DFT results

Crystal	Space group	System	Functional	Diffusion barrier of vanadium vacancies along the easiest route, computed with a machine-learning force field (MLFF) [eV]
tetragonal Tc₂V₂Ti	I4/mmm	ion: V, by: vacancy, directions: 1	a learned potential (on structures that it relaxed and DFT didn't)	1.20